DFT results

When Li2Fe2PAs in P4mm is calculated with DFT-PBEsol, the volume is 13.7 Å³/atom. We ran GFN1-xTB (tight binding) on hexagonal Ti<sub>9</sub>Nb in #187 (+3% uniaxial deformation along [0001]) and found that its energy relative to the unstrained cell is 9.402 meV/atom and its uniaxial stress, positive in tension is 5.282 GPa. We ran DFT-PBEsol on pseudocubic cadmium indium selenide (-2.4% uniaxial deformation along [100]) (remark: doubtful) and found that its mean electronic relative permittivity is 8.164 and its long-wavelength refractive index (mean over directions) is 2.857. We ran SCAN on Y2MoN2O2 in P-6m2 (remark: doubtful) and found that its spin polarisation near the Fermi level is -35.24 %.